Calculated properties

With rev-vdW-DF2//r2SCAN+rVV10, we obtain for HBr on the α-cristobalite SiO2(101) facet with 4.9 Cl atoms per nm² (molecular adsorbate, areal density 0.61 nm⁻²) (remark: not checked against measurements) an adsorption energy (negative if bound) of -0.14 eV.
Calculations on the removal of one surface atom as Ru(g) on clean Ru(10-10) surface after uptake of 13.1 S atoms/nm² (in-plane supercell area: 0.92 nm2) with rev-vdW-DF2//r2SCAN+rVV10 (remark: not checked against measurements; a rebuilt layer, which a real surface needn't reach; an upper bound; r2SCAN+rVV10's magnetism here may be an artefact) yield a removal energy (at the easiest site found, with any ligands taken from the surface) of 8.30 eV.